First-principles data

At the r2SCAN+rVV10 with HSE06 band edges level, fcc Au (111) on a paraelectric BaAl₂O₄ (0001) substrate (remark: this method failed a lab check: a barrier's change between two metals on one substrate) shows an electron barrier height of 2.86 eV and a hole barrier height of 2.77 eV.
According to r2SCAN+rVV10 with HSE06 band edges, a film of rhombohedral Ba₃Nb₂O₈ (01-15) on trigonal SrMg₂Bi₂ (10-11) has a band offset VBM(Ba₃Nb₂O₈) − VBM(SrMg₂Bi₂) of -4.71 eV and a band offset CBM(Ba₃Nb₂O₈) − CBM(SrMg₂Bi₂) of 0.91 eV.
At the r2SCAN+rVV10 level, C2/c BeP2(11-1) on R-3m KLaO2(0001) shows an ideal work of separation (W_sep) of 0.31 J/m², a shortest nearest-neighbour distance across the interface of 3.40 Å and an interfacial dipole shift of 2.52 eV.
At the r2SCAN+rVV10 level, TiAl (101)/Ta-terminated ε-Fe2N-structured Ta₂N (10−11) (remark: this method failed its lab check) shows a separation work of 4.37 J/m², a work of adhesion (lesser of the work of separation and twice the metal surface energy) of 4.09 J/m² and an angle of contact of 0 degrees.
According to r2SCAN+rVV10 with HSE06 band edges, Fm-3m YN(100) on P63/mmc BaNiO3(11-20) has a band offset VBM(YN) − VBM(BaNiO₃) of 2.51 eV and a band offset CBM(YN) − CBM(BaNiO₃) of 0.38 eV.
According to r2SCAN+rVV10 with HSE06 band edges, a film of trigonal La₂O₃ (01-11) on rhombohedral GeSb₂Te₄ (0001) has a band offset VBM(La₂O₃) − VBM(GeSb₂Te₄) of -1.61 eV.
According to r2SCAN+rVV10 with HSE06 band edges, I-42m Cu2ZnGeS4(001) on Pbca HfO2(010) has a band offset VBM(Cu₂ZnGeS₄) − VBM(HfO₂) of 2.67 eV and a band offset CBM(Cu₂ZnGeS₄) − CBM(HfO₂) of -1.68 eV.
At the r2SCAN+rVV10 with HSE06 band edges level, F-43m CdS(110) on I-43m Li3NbO4(110) shows a band offset VBM(CdS) − VBM(Li₃NbO₄) of 1.41 eV and a band offset CBM(CdS) − CBM(Li₃NbO₄) of -1.96 eV.
At the r2SCAN+rVV10 level, rutile IrO₂ (110) deposited on cubic NaBr (100) shows a shortest nearest-neighbour distance across the interface of 2.28 Å and an interfacial dipole shift of 1.64 eV.
At the r2SCAN with HSE06 band edges level, the Co₃W–amorphous SiO₂ interface (remark: a learned potential made the glass; doubtful) shows a hole barrier height of 5.059 eV.
According to r2SCAN+rVV10, Aea2 Si2CN4(100) on Fm-3m Pt(111) (remark: an idealized interface; this method failed its lab check) has a relaxed-ion inverse interface capacitance of -2.0 m²/F and a static EOT adder with relaxed ions of -0.7 Å.
At the r2SCAN+rVV10 with HSE06 band edges level, Fd-3m La2Hf2O7(110) on P21/c Ca3WO6(010) shows a band offset VBM(La₂Hf₂O₇) − VBM(Ca₃WO₆) of 0.33 eV and a band offset CBM(La₂Hf₂O₇) − CBM(Ca₃WO₆) of 1.61 eV.
According to r2SCAN+rVV10 with HSE06 band edges, a film of cubic TiPtGe (100) on monoclinic Ga₂O₃ (100) has a band offset VBM(TiPtGe) − VBM(Ga₂O₃) of 3.47 eV and a band offset CBM(TiPtGe) − CBM(Ga₂O₃) of 0.80 eV.
At the HSE06 level, a film of tetragonal ZnGeAs₂ (100) on cubic AlP (100), fit 2 (remark: not checked against measurements) shows a band offset VBM(ZnGeAs₂) − VBM(AlP) of 1.10 eV and a band offset CBM(ZnGeAs₂) − CBM(AlP) of -0.11 eV.
According to a dielectric-dependent hybrid with spin–orbit coupling, the junction between KNb₀.₅Ta₀.₅O₃ and LaY₀.₂₅Ga₀.₇₅O₃ (substrate: SrTiO₃(001)) has a band offset VBM(KTa₀.₅Nb₀.₅O₃) − VBM(LaGa₀.₇₅Y₀.₂₅O₃) of -0.087 eV, a theoretical bandgap of KNb0.5Ta0.5O3 of 3.378 eV and a theoretical bandgap of LaY0.25Ga0.75O3 of 6.398 eV.
At the r2SCAN level, Sr3Ti on amorphous HfO2 (remark: a learned potential made the glass; this method failed a lab check: effective work function on HfO₂) shows an effective work function of 3.309 eV.
At the r2SCAN+rVV10 level, a film of tetragonal AlGaAs₂ (001) [zincblende (100)] on cubic AlAs (100), fit 2 (remark: not checked against measurements) shows a band offset VBM(AlGaAs₂) − VBM(AlAs) of 0.27 eV and a band offset CBM(AlGaAs₂) − CBM(AlAs) of -0.03 eV.
According to r2SCAN with HSE06 band edges, AuGa2 on 6H-SiC(000-1) (remark: this method failed its lab check) has an electron barrier height of 2.17 eV and a hole barrier height of 0.74 eV.
At the r2SCAN+rVV10 level, Pd (001)/ZrO₂ (111) (baddeleyite type) shows an equilibrium interfacial distance d_0 of 1.64 Å.
According to HSE06, interstitial Cl at the AlN/GaN(0001) interface (2.85·10¹⁴ at./cm²) has an energy of an interstitial in bulk GaN relative to the main interface site of 0.21 eV, an energy of the interstitial configuration at the interface, measured from the primary interface site of 0.00 eV and an energy of an interstitial in bulk AlN relative to the main interface site of 0.39 eV.
According to r2SCAN with HSE06 band edges, largely disordered CrHf on amorphous HfSiO4 with 7 O/nm² between them (remark: a learned potential made the glass; doubtful) has a hole barrier height of 4.792 eV.
At the r2SCAN+rVV10 with HSE06 band edges level, a film of antifluorite Mg₂Si (110) on orthorhombic Ag₂SiO₃ (011) shows a band offset VBM(Mg₂Si) − VBM(Ag₂SiO₃) of 1.67 eV and a band offset CBM(Mg₂Si) − CBM(Ag₂SiO₃) of 0.18 eV.
At the HSE06 level, B in place of Ge or Si at the interface of NiSi0.5Ge0.5(010) on Si0.5Ge0.5(001) (1.62×10¹⁴ per cm²) (remark: an idealized interface; the same calculation in r2SCAN failed its lab check) shows a Φ_Bn of 0.82 eV and a barrier height for hole injection from the contact of 0.10 eV.
At the r2SCAN+rVV10 with HSE06 band edges level, a film of hexagonal MoS₂ (0001) on cubic ZnSe (110) shows a band offset VBM(MoS₂) − VBM(ZnSe) of 0.42 eV and a band offset CBM(MoS₂) − CBM(ZnSe) of -0.48 eV.
According to r2SCAN, the Ni₃Pt–amorphous HfSiO₄ interface (remark: a learned potential made the glass; this method failed a lab check: effective work function on HfO₂) has an effective work function of 4.732 eV.
At the r2SCAN+rVV10 level, P21/c Ca3WO6(10-1) on P-4m2 AlInAs2(112) [zincblende (110)] shows an ideal work of separation (W_sep) of 1.59 J/m², a shortest nearest-neighbour distance across the interface of 1.76 Å and an interfacial dipole shift of -1.39 eV.
According to r2SCAN, the crystalline HfN–amorphous Al₂O₃ interface, with 7 interfacial O atoms per nm² (remark: a learned potential made the glass) has a separated-electrode WF of 5.042 eV.
According to r2SCAN+rVV10 with HSE06 band edges, cubic SrHg (110) on an orthorhombic CrSBr (001) substrate (remark: this method failed a lab check: a barrier's change between two metals on one substrate) has an electron barrier height of 0.30 eV and a hole barrier height of 1.43 eV.
According to r2SCAN+rVV10, a film of tetragonal AlInAs₂ (100) [zincblende (110)] on tetragonal AgInSe₂ (110) (remark: not checked against measurements) has a band offset VBM(AlInAs₂) − VBM(AgInSe₂) of 0.25 eV and a band offset CBM(AlInAs₂) − CBM(AgInSe₂) of 1.03 eV.
At the HSE06 level, hydrogen interstitial at the Ti₅Si₃(10-11)/Si(001) interface (1.69·10¹⁴ at./cm²) (remark: an idealized interface; the same calculation in r2SCAN failed its lab check) shows a Φ_Bn of 0.17 eV and a barrier height for hole injection from the contact of 0.98 eV.
At the HSE06 level, Ir in place of Ni at the interface of NiSi0.5Ge0.5(010) on Si0.5Ge0.5(001) (1.62×10¹⁴ per cm²) (remark: an idealized interface; the same calculation in r2SCAN failed its lab check) shows a segregation energy E_seg from the NiSi₀.₅Ge₀.₅ interior of -0.34 eV and an electron Schottky barrier height shift, doped minus undoped of 0.05 eV.
At the r2SCAN+rVV10 level, RuAl(110) on TiSi2(010) (C54 structure) shows an equilibrium interfacial distance d_0 of 2.05 Å.